Computed values

[DD-PBE0 on HSE06 geometries] wurtzite AlN [P63mc], Se on N's site, charge 0, spin 1/2, about Cs symmetry, nucleus: N with 4 Al at 1.88 to 1.89 Å, 1.89 Å from the atom with the most spin: isotropic hyperfine parameter A_iso of ¹⁴N = 25.0 MHz, dipolar hyperfine coupling T of ¹⁴N (A∥ = A_iso + 2T) = 1.27 MHz, ¹⁴N NQCC = -0.46 MHz, Voronoi atomic spin population ρ = 0.036 electrons
[HSE06] wurtzite GaN [P63mc], Al_Ga-Li_Ga associate, charge 0, spin 1, about C1 symmetry, nucleus: N with 3 Ga at 1.89 to 1.91 Å and 1 Li at 1.92 Å, 3.4 Å from the atom with the most spin: isotropic hyperfine parameter A_iso of ¹⁴N = 2.69 MHz, dipolar hyperfine coupling T of ¹⁴N (A∥ = A_iso + 2T) = 1.41 MHz, ¹⁴N NQCC = -1.71 MHz, ηQ = 0.09, Voronoi atomic spin population ρ = 0.062 electrons, net s-electron spin within the atom's projector augmented-wave sphere = 0.003 electrons
[PBEsol on HSE06 geometries] h-BN [P63/mmc], B on N's site next to N on B's site, at the measured lattice, charge -1, spin 1/2, about C1 symmetry, nucleus: N with 2 B at 1.38 to 1.45 Å and 1 N at 1.42 Å, part of the defect, 2.61 Å from the atom with the most spin (remark: this charge is never the stable one): isotropic hyperfine parameter A_iso of ¹⁴N = -1.39 MHz, dipolar hyperfine coupling T of ¹⁴N (A∥ = A_iso + 2T) = 1.73 MHz, ¹⁴N NQCC = 5.12 MHz, Voronoi atomic spin population ρ = 0.034 electrons